Calculated properties

- P diffusion in bulk fcc Cu: r²SCAN (remark: this method missed its lab check) energy of substitutional P relative to the lowest-energy P configuration there 0.00 eV, energy of substitutional P paired with an Cu-site vacancy, relative to the lowest-energy P state there 0.89 eV, excess energy of interstitial or interstitialcy P over the most favorable P state there 2.29 eV